According to GGA-PBEsol, MgPb<sub>2</sub>Se<sub>3</sub> (space group #164) has a calculated gap between filled and empty levels of 0.116 eV. According to vdW-DF3-opt1, an antimony dopant on an arsenic site in Ba<sub>3</sub>Ca<sub>3</sub>As<sub>2</sub>P<sub>4</sub> (space group #189) (1-in-6 replacement) has a calculated gap between filled and empty levels of 0.149 eV. According to optB86b-vdW, pyrite-type palladium pernitride has a calculated gap between filled and empty levels of 0.025 eV. According to BLYP, a neutral indium-site vacancy (next to 2 As and 2 S) in AgIn<sub>3</sub>As<sub>2</sub>S<sub>2</sub> (space group #115) (periodic cell with 32 atoms) has a calculated gap between filled and empty levels of 0.000 eV. According to HSE, Ba<sub>3</sub>SnO (space group #74) has a calculated gap between filled and empty levels of 0.000 eV. According to HSE12s, a neutral lanthanum self-interstitial in La<sub>2</sub>H<sub>2</sub>Cl<sub>3</sub>I (space group #156) (periodic cell with 32 atoms) has a calculated gap between filled and empty levels of 0.058 eV, a net spin moment of the cell of 3 μB and a largest spin moment on one atom of 0.333 μB. According to vdW-DF2, Bi substituting for As in CdSnAs2 (space group P-4m2) (1 in 16) has a calculated gap between filled and empty levels of 0.000 eV. At the DD-RSH-CAM level, Fe substituting for V in Li3VOF5 (space group P1) (1 in 4) shows a calculated gap between filled and empty levels of 7.572 eV, a net spin moment of the cell of 7 μB and a largest spin moment on one atom of 4.138 μB. According to HSE, a neutral C vacancy in GeSi8C (space group Cm) (60-atom cell) has a calculated gap between filled and empty levels of 0.000 eV. According to LDA, As substituting for S (site 2 of 3) in P2S5 (space group C2/c) (1 in 40) has a calculated gap between filled and empty levels of 0.243 eV. According to LDA, a cobalt dopant on a copper site in stannite copper cadmium tin selenide (1-in-8 replacement) has a calculated gap between filled and empty levels of 0.000 eV. At the r2SCAN+D3(BJ)-ATM level, a neutral phosphorus-site vacancy (site 1 of 4) in In<sub>6</sub>NP<sub>4</sub>As (space group #156) (periodic cell with 36 atoms) shows a calculated gap between filled and empty levels of 0.000 eV. According to HSE, a neutral Hg vacancy (site 2 of 4) in CdHg4Zn3S8 (space group P3m1) (48-atom cell) has a calculated gap between filled and empty levels of 0.000 eV and a largest spin moment on one atom of 0.087 μB. According to r²SCAN, a neutral argon interstitial in K<sub>2</sub>Cd<sub>3</sub>SnP<sub>4</sub> (space group #1) (periodic cell with 30 atoms) has a calculated gap between filled and empty levels of 0.016 eV. According to HSE, a neutral In-on-As antisite (site 3 of 6) in In6GaNAs6 (space group Cm) (42-atom cell) (remark: doubtful: the moment doesn't fit the electron count, so bands are partly filled on this k-mesh) has a calculated gap between filled and empty levels of 0.000 eV, a net spin moment of the cell of 1.5 μB and a largest spin moment on one atom of 0.194 μB. According to GGA-PBEsol, neutral antisite indium on the phosphorus sublattice (site 3 of 4) in In<sub>7</sub>P<sub>4</sub>Sb<sub>3</sub> (space group #1) (periodic cell with 28 atoms) has a calculated gap between filled and empty levels of 0.000 eV.